Task: estimate the HSE06+D3(BJ) result for P substituting for O (site 2 of 4) in BiIO4 [Pca21] (1 in 16) (remark: doubtful: it includes the strain energy of another functional's geometry).
Answer: energy of substitution 4.85 eV

Task: estimate the MS-B86bl result for tetragonal YFe4Si2 [P4_2/mnm].
Answer: density of states within about 0.4 eV of the Fermi energy 0.666 states/eV per atom, spin polarization ratio near the Fermi energy -30.18 % and maximum local spin moment 1.155 μ_B

Task: estimate the HSE12s result for 4Hb-TaSe2 [P63/mmc].
Answer: density of states within about 0.4 eV of the Fermi energy 0.469 states/eV per atom

Task: estimate the DFT (r2SCAN) result for a neutral P vacancy in Rb2AsP2 [Fmmm] (30-atom cell).
Answer: M_tot per cell 1 μ_B and maximum local spin moment 0.158 μ_B

Q: What does hybrid DFT (HSE06) give for the (010) surface of Rh2S3 [Pbcn] (6.0 Å film)?
A: The E_vac − E_VBM is 5.80 eV.

Task: estimate the DFT (PBEsol) result for a zirconium-for-titanium substitution in tetragonal ScTi2Al4 [I4/mmm] (site fraction 1/8).
Answer: density of states within about 0.4 eV of the Fermi energy 0.899 states/eV per atom

Q: What does DFT (r2SCAN) give for trigonal KMgSbCl6 [P312] (remark: doubtful)?
A: The orientationally averaged effective hole mass (harmonic average) is 8.021 m0.

Task: estimate the hybrid DFT (HSE06) result for monoclinic Ca2AuGe2 [C2/m].
Answer: calculated bandgap 0.00 eV

Q: What does DFT (PBEsol) give for a neutral vacancy on the fluorine sublattice in orthorhombic manganous fluoride [Pbcn] (F-rich case, periodic cell with 24 atoms)?
A: The E_f is 5.34 eV.

Q: What does HSEsol give for the hexagonal barium iridium trioxide (10-10) surface [P6_3mc] (film 4.9 angstroms in thickness)?
A: The calculated bandgap is 0.00 eV.
Experimentally, bulk BaIrO3 (9R, C2/m) has an optical gap of 0.15 eV (single crystal, approximate, gap opening below the 180 K magnetic transition).

Task: estimate the DFT (PBEsol) result for the rhombohedral TiTa2NbMo4 (11-20) surface [R-3m] (film 9.0 angstroms in thickness).
Answer: surface energy γ 2.76 J/m²

Q: What does PET-OMat-S (machine-learned potential) give for neutral iridium on the nickel site (next to 1 Ir and 11 Ni) in tetragonal IrNi8 [I4/mmm] (Ni-rich case, periodic cell with 27 atoms)?
A: The E_f is -0.01 eV.

Task: estimate the DFT-LDA result for H substituting for O (4-fold site) in bridgmanite (MgSiO3) [Pnma] (1 in 24).
Answer: calculated largest gap near E_F 4.550 eV and calculated HOMO-LUMO gap 0.193 eV
Experiment gives undoped MgSiO3 (enstatite, Pbca) a band gap of 8.8 eV (300 K, normal-incidence specular reflectance).

Q: What does hybrid DFT (HSE06) give for the hexagonal ZrRhGa (10-10) surface [P-62m] (film 18.7 angstroms in thickness)?
A: The calculated bandgap is 0.00 eV.

Task: estimate the DFT-LDA result for a nickel-for-copper substitution in tetragonal Cu2TlAlSe4 [I-42m] (site fraction 1/8) (remark: doubtful: the moment doesn't fit the electron count, so bands are partly filled on this k-mesh).
Answer: M_tot per cell 1.288 μ_B and maximum local spin moment 0.878 μ_B

Q: What does DFT (PBEsol) give for the hexagonal La3NiSn (10-10) surface [P6_3/mmc] (film 6.4 angstroms in thickness)?
A: The surface energy γ is 0.70 J/m².

Task: estimate the DFT (PBEsol) result for Sr6ZnBi2 [P31m].
Answer: density of states within about 0.4 eV of the Fermi energy 0.786 states/eV per atom

Q: What does DFT (r2SCAN) give for Co substituting for Ta in TaSi2 [P3112] (1 in 9)?
A: The a is 4.726 angstrom, the unit cell dimension c is 6.561 angstrom, the average of the 10 shortest interatomic distances from the doping site is 2.644 angstrom and the change in average atomic volume is -1.886 %.

Task: estimate the DFT-LDA result for a thallium-for-indium substitution in tetragonal Zr2InSn [P4/mmm] (site fraction 1/8) (remark: doubtful: it includes the strain energy of another functional's geometry).
Answer: energy of substitution 0.43 eV

Q: What does DFT (PBEsol) give for a neutral Ge-on-Au antisite (next to 10 Au and 2 Ge) in Au8Ge [I4/mmm] (27-atom cell)?
A: The density of states within about 0.4 eV of the Fermi energy is 0.351 states/eV per atom.

Task: estimate the WC result for tetragonal TaWGeSi3 [P4mm].
Answer: density of states within about 0.4 eV of the Fermi energy 0.238 states/eV per atom

Q: What does HISS give for the tetragonal ZrGa2Al (100) surface [I-4m2] (film 3.9 angstroms in thickness) (remark: doubtful)?
A: The density of states within about 0.2 eV of the Fermi energy is 0.314 states/eV per atom.

Q: What does DFT (r2SCAN) give for monoclinic Zr2Nb2C3 [C2/m]?
A: The density of states within about 0.4 eV of the Fermi energy is 0.307 states/eV per atom, the VRH shear modulus G is 140.8 GPa, the Hill Young's modulus E_H is 344.0 GPa, the Poisson's ratio (Hill) is 0.222, the longitudinal sound speed in the polycrystalline material is 7.527 km/s and the shear sound speed (polycrystalline) is 4.500 km/s.

Task: estimate the r²SCAN+SOC result for a neutral Th vacancy in ThIr2Ge2 [P4/nmm] (40-atom cell).
Answer: density of states within about 0.4 eV of the Fermi energy 0.449 states/eV per atom